Computed values

Co3 Pt1 (space group No. 25)
functional: r²SCAN
maximum on-site magnetic moment: 2.08 Bohr magnetons
μ_0M_s: 1.46 T
Fermi-level spin polarization magnitude: 60 %
energetic preference for ferromagnetism over the lowest-lying alternative ordering: 101 meV per magnetic atom
measured: Co3 Pt1 (phase not stated): saturation magnetisation = 1.382 T (chemically ordered)